formula	system	method	remark	number of broken back bonds in the cell
clean W(110) surface after uptake of 10.6 N atoms/nm²	periodic surface cell, 0.85 nm² in area	r2SCAN+rVV10	a rebuilt layer, which a real surface needn't reach	7
initially bare 4H-SiC(11-20) after adsorption of 11.2 Cl per nm²	periodic surface cell, 1.07 nm² in area	r2SCAN+rVV10	a rebuilt layer, which a real surface needn't reach	11
(0001) surface of GaN, three quarters of its topmost gallium atoms capped by NH2 and the remainder by NH3, after exchanging 2.9 NH2 per square nanometer for chlorine	periodic surface cell, 1.05 nm² in area	r2SCAN+rVV10	the polar slab has an unscreened field	0
clean Ru(10-10) surface after uptake of 6.5 Br atoms/nm²	periodic surface cell, 0.92 nm² in area	r2SCAN+rVV10	r2SCAN+rVV10's magnetism here may be an artefact	0
initially bare Ag(111), after adsorbing 10.4 H per nm²	0.86 nm² cell	r2SCAN+rVV10	-	0
clean Au(111) surface after uptake of 1.1 F atoms/nm²	periodic surface cell, 0.87 nm² in area	r2SCAN+rVV10	-	0
rearranged hexagonal La2O3(0001) surface, hydroxylated with OH groups, with 2.5 Br/nm² substituted one-for-one for OH	periodic surface cell, 1.20 nm² in area	r2SCAN+rVV10	a rebuilt layer, which a real surface needn't reach	3
originally adsorbate-free Ge(100) with buckled dimer rows in p(2×2) order, with 6.3 I nm⁻² added by adsorption	periodic surface cell, 1.28 nm² in area	r2SCAN+rVV10	-	0